## Te2O5 (P21)
r2SCAN results
total magnetic moment per atom: 0.0 μ_B/atom

## AlCdF6Na (No. 62)
r2SCAN results
total magnetic moment per atom: 0.0 μ_B/atom

## NiPSc (No. 62)
r2SCAN results
total magnetic moment per atom: 0.0 μ_B/atom

## rock-salt CNb (No. 225)
r2SCAN results
total magnetic moment per atom: 0.0 μ_B/atom

## hexagonal NbSi2
r2SCAN results
total magnetic moment per atom: 0.0 μ_B/atom

## HfO3Sr (No. 62)
r2SCAN results
total magnetic moment per atom: 0.0 μ_B/atom

## GeMn6Si (No. 123)
r2SCAN results
total magnetic moment per atom: 0.3 μ_B/atom

## BaGe2 (Pnma)
r2SCAN+rVV10 results
total magnetic moment per atom: 0.0 μ_B/atom

## GeOsZr (No. 189)
r2SCAN results
total magnetic moment per atom: 0.0 μ_B/atom

## C2FeY2 (No. 12)
r2SCAN results
total magnetic moment per atom: 0.0 μ_B/atom

## Hf3SiC2 (P63/mmc)
r2SCAN results
total magnetic moment per atom: 0.0 μ_B/atom

## LuCoSn (Pnma)
r2SCAN results
total magnetic moment per atom: 0.0 μ_B/atom